compound, space group, case, theory, combined contribution of all boron atoms to the net spin magnetisation [electrons], combined contribution of all nitrogen atoms to the net spin magnetisation [electrons], combined contribution of all nickel atoms to the net spin magnetisation [electrons]
cubic boron nitride, "F4̄3m, cubic", "Ni atom occupying a B lattice site (NiB), 0 charge state, S = 3/2, nearly tetrahedral (Td) symmetry", DD-PBE0 on HSE06 geometries, 0.06, 1.13, 1.81